crystal, symmetry, system, method, remark, result
aluminum arsenide, F-43m, "60° perfect dislocation, Burgers vector 1/2⟨110⟩, line along ⟨110⟩, glide plane (111), core structure: glide set, with a 5/7 ring and a single period, dipole array with cores 20 Å apart", r2SCAN, the same calculation in HSE06 missed its lab check, "topmost filled level over both cores, measured from the top of the bulk valence band, at a bulk gap of 1.81 eV 0.40 eV; lowest unoccupied level relative to the bulk VBM (over both cores, bulk band gap 1.81 eV) 1.35 eV"
silicon, Fd-3m, "intrinsic Frank partial, Burgers vector 1/3⟨111⟩, line along ⟨110⟩, fault plane (111), lowest core structure found, dipole array with cores 16 Å apart", r2SCAN, the same calculation in HSE06 missed its lab check, "topmost filled level over both cores, measured from the top of the bulk valence band, at a bulk gap of 0.77 eV 0.06 eV; lowest unoccupied level relative to the bulk VBM (over both cores, bulk band gap 0.77 eV) 0.38 eV"
boron arsenide, F-43m, "extrinsic Frank partial, Burgers vector 1/3⟨111⟩, line along ⟨110⟩, fault plane (111), core structure: 5/7 ring, with every atom fourfold, dipole array with cores 17 Å apart", r2SCAN, "the same calculation in HSE06 missed its lab check; the cell has little or no gap, so it may not be converged; bands overlap or are partly filled", "topmost filled level over both cores, measured from the top of the bulk valence band, at a bulk gap of 1.4 eV 0.25 eV; lowest unoccupied level relative to the bulk VBM (over both cores, bulk band gap 1.4 eV) 0.24 eV"
boron nitride, F-43m, "undissociated screw dislocation, Burgers vector 1/2⟨110⟩, line along ⟨110⟩, lowest core structure found, dipole array with cores 13 Å apart", dielectric-dependent r2SCAN hybrid on r2SCAN geometries, the same calculation in HSE06 missed its lab check, "E_HOMO − E_VBM(bulk), with bulk Eg = 6.68 eV 1.71 eV; LUMO energy above the bulk valence-band edge, with a bulk bandgap of 6.68 eV 5.37 eV"
CdTe, F-43m, "Frank partial of vacancy type, Burgers vector 1/3⟨111⟩, line along ⟨110⟩, fault plane (111), lowest core structure found, dipole array with cores 22 Å apart", r2SCAN, the same calculation in HSE06 missed its lab check, "topmost filled level over both cores, measured from the top of the bulk valence band, at a bulk gap of 1.17 eV 0.76 eV; lowest unoccupied level relative to the bulk VBM (over both cores, bulk band gap 1.17 eV) 1.17 eV"
ZnTe, F-43m, "perfect screw dislocation, Burgers vector 1/2⟨110⟩, line along ⟨110⟩, core structure: shuffle set, in the middle of a six-membered ring, dipole array with cores 21 Å apart", HSE06 on r2SCAN geometries, this method missed its lab check, "E_HOMO − E_VBM(bulk), with bulk Eg = 2.24 eV 0.15 eV; LUMO energy above the bulk valence-band edge, with a bulk bandgap of 2.24 eV 2.06 eV"
InN, P63mc, "threading edge (a-type) dislocation, Burgers vector 1/3⟨11-20⟩, line along [0001], glide plane (1-100), core structure: 5/7 ring, dipole array with cores 19 Å apart", HSE06 on r2SCAN geometries, "this method missed its lab check; the cell has little or no gap, so it may not be converged; an electronic state is unsure; bands overlap or are partly filled", "E_HOMO − E_VBM(bulk), with bulk Eg = 0.68 eV 0.84 eV; LUMO energy above the bulk valence-band edge, with a bulk bandgap of 0.68 eV 1.06 eV"
InP, F-43m, "90° Shockley partial, Burgers vector 1/6⟨112⟩, line along ⟨110⟩, glide plane (111), core structure: glide set, with the single-period reconstruction, dipole array with cores 20 Å apart", HSE06 on r2SCAN geometries, this method missed its lab check, "topmost filled level over both cores, measured from the top of the bulk valence band, at a bulk gap of 1.36 eV 0.61 eV; lowest unoccupied level relative to the bulk VBM (over both cores, bulk band gap 1.36 eV) 1.29 eV"
carbon, Fd-3m, "30° Shockley partials, Burgers vector 1/6⟨112⟩, line along ⟨110⟩, glide plane (111), core structure: glide set, with its core atoms paired along the line, dipole array with cores 11 Å apart", dielectric-dependent r2SCAN hybrid on r2SCAN geometries, the same calculation in HSE06 missed its lab check, "E_HOMO − E_VBM(bulk), with bulk Eg = 5.59 eV 0.07 eV; LUMO energy above the bulk valence-band edge, with a bulk bandgap of 5.59 eV 5.40 eV"
BP, F-43m, "30° Shockley partial, Burgers vector 1/6⟨112⟩, line along ⟨110⟩, glide plane (111), core structure: shuffle set, without the glide set's core column, dipole array with cores 15 Å apart", dielectric-dependent r2SCAN hybrid on r2SCAN geometries, the same calculation in HSE06 missed its lab check, "topmost filled level over both cores, measured from the top of the bulk valence band, at a bulk gap of 2.0 eV 0.33 eV; lowest unoccupied level relative to the bulk VBM (over both cores, bulk band gap 2.0 eV) 1.14 eV"
indium arsenide, F-43m, "intrinsic Frank partial, Burgers vector 1/3⟨111⟩, line along ⟨110⟩, fault plane (111), lowest core structure found, dipole array with cores 16 Å apart", LAK on r2SCAN geometries, "the same calculation in HSE06 missed its lab check; the cell has little or no gap, so it may not be converged; bands overlap or are partly filled", "topmost filled level over both cores, measured from the top of the bulk valence band, at a bulk gap of 0.26 eV 0.47 eV; lowest unoccupied level relative to the bulk VBM (over both cores, bulk band gap 0.26 eV) 0.47 eV"
gallium arsenide, F-43m, "90° Shockley partials, Burgers vector 1/6⟨112⟩, line along ⟨110⟩, glide plane (111), core structure: glide set, with the double-period reconstruction, dipole array with cores 20 Å apart", dielectric-dependent r2SCAN hybrid on r2SCAN geometries, the same calculation in HSE06 missed its lab check, "topmost filled level over both cores, measured from the top of the bulk valence band, at a bulk gap of 1.37 eV 0.23 eV; lowest unoccupied level relative to the bulk VBM (over both cores, bulk band gap 1.37 eV) 1.19 eV"
gallium phosphide, F-43m, "intrinsic Frank partial, Burgers vector 1/3⟨111⟩, line along ⟨110⟩, fault plane (111), lowest core structure found, dipole array with cores 17 Å apart", r2SCAN, the same calculation in HSE06 missed its lab check, "topmost filled level over both cores, measured from the top of the bulk valence band, at a bulk gap of 1.85 eV 0.23 eV; lowest unoccupied level relative to the bulk VBM (over both cores, bulk band gap 1.85 eV) 1.30 eV"
aluminum nitride, P63mc, "pure edge threading dislocation with b = 1/3⟨11-20⟩, Burgers vector 1/3⟨11-20⟩, line along [0001], glide plane (1-100), lowest core structure found, dipole array with cores 16 Å apart", HSE06 on r2SCAN geometries, this method missed its lab check, "topmost filled level over both cores, measured from the top of the bulk valence band, at a bulk gap of 5.59 eV 0.52 eV; lowest unoccupied level relative to the bulk VBM (over both cores, bulk band gap 5.59 eV) 4.50 eV"
germanium, Fd-3m, "Lomer dislocation, Burgers vector 1/2⟨110⟩, line along ⟨110⟩, glide plane (001), core structure: 5/7 ring, dipole array with cores 20 Å apart", HSE06 on r2SCAN geometries, "this method missed its lab check; the cell has little or no gap, so it may not be converged; an electronic state is unsure; the crystal between the cell's cores is strongly sheared", "E_HOMO − E_VBM(bulk), with bulk Eg = 0.77 eV 0.05 eV; LUMO energy above the bulk valence-band edge, with a bulk bandgap of 0.77 eV 0.14 eV"